Simulation summary

CTi$_6$ (space group Cmmm) by r²SCAN → cell volume per atom 16 Å³ per atom
NiTa$_3$W$_2$ (space group P4/mmm) by r²SCAN (remark: without LO-TO splitting) → highest-frequency Γ mode without LO–TO splitting 199 1/cm